DFT-PBEsol gives monoclinic Ag₂CO₃ (+4.5% (100) biaxial strain) a longest distance from Ag to its first shell of neighbours of 2.418 Å.

DFT-PBEsol gives a sheet of MoHfSe₂Te₂ (remark: doubtful: differences from other cells or methods may come from unequal k-meshes, smearings or other settings) a largest spin moment on one atom of 0.000 μB.